Simulation summary

Fr2AsOF5 in I4mm / LDA (remark: doubtful) / hole conductivity effective mass (directional harmonic mean) 2.041 m0
AuRhSe2 in P63/mmc / r²SCAN / hole conductivity effective mass (directional harmonic mean) 1.012 m0 / G_VRH 27.21 GPa / modulus of elasticity (Hill average) 74.50 GPa / second-order elastic constant C11 121.2 GPa / second-order elastic constant C12 51.99 GPa / second-order elastic constant C13 76.50 GPa
cubic RhBiTe in P213, cubic, external pressure of 3 GPa / HSE06 / theoretical minimum direct band gap 0.672 eV
orthorhombic RhSn2 in Cmce, orthorhombic, (010) biaxial strain, ε = +1% / SCAN / DOS within ~0.4 eV of EF 0.346 states/eV per atom
orthorhombic ordered Cd0.6Hg0.4Te in Imm2, orthorhombic / GW (G0W0 from r²SCAN) / theoretical energy gap 0.8 eV
hexagonal HfMoN2 in P-6m2, hexagonal, (10-10) biaxial strain, ε = -0.75% / r²SCAN / c-axis length 10.15 Å / density 11.45 g/cm^3 / mean distance to the closest neighbouring atom 2.185 Å / shortest N–neighbor distance in the first coordination shell 2.131 Å / d_max from N to its first coordination shell 2.344 Å / lattice strain Δd/d0 of the (10-10) planes 0.902 %
triclinic In3Ga3NP4As in P1, triclinic / HSE06 / theoretical minimum direct band gap 1.057 eV
tetragonal NbPt2Ni in I4/mmm, tetragonal / LDA / DOS within ~0.2 eV of EF 0.481 states/eV per atom / average band velocity magnitude at EF 4.498 10⁵ m/s
BeCd5S4Te2 in P3m1 / BEEF-vdW / atomic volume 28 Å3/atom
cubic Lu4NO3 in Pm-3m, cubic / SevenNet-l3i5 (machine-learned potential) / polycrystalline longitudinal sound velocity 5.043 km/s / shear sound speed (polycrystalline) 2.503 km/s / Debye characteristic temperature from elastic data 357.8 K
rhombohedral Ga3Al2P4As in R3m, rhombohedral / PBE0 / theoretical minimum direct band gap 3.081 eV
MoCo2Ni in I4/mmm / MACE-MPA-0 (machine-learned potential) / second-order elastic constant C44 151.8 GPa / VRH Poisson's ratio 0.276 / polycrystalline longitudinal sound velocity 6.796 km/s / shear sound speed (polycrystalline) 3.782 km/s / Debye characteristic temperature from elastic data 553.5 K
tetragonal BaAg2GeSe4 in I-42m, tetragonal / LDA (remark: doubtful: it includes the strain energy of another functional's geometry) / formation enthalpy -0.7 eV per atom
orthorhombic Cs3KPd2H4 in Amm2, orthorhombic, constrained to the Cs3RbPd2H4 lattice / PET-MAD-S 1.6+D3(BJ) (machine-learned potential) / bulk modulus 15 GPa
rhombohedral Hf2V2C3N in R-3m, rhombohedral / PET-MAD-S 1.6 (machine-learned potential) / atomic volume 11 Å3/atom
NaFeHfTe4 in Cm / r²SCAN (remark: doubtful) / DOS within ~0.2 eV of EF 0.331 states/eV per atom / spin polarisation of the electronic states near the Fermi level 45.89 % / maximum atom-resolved spin moment 3.064 μB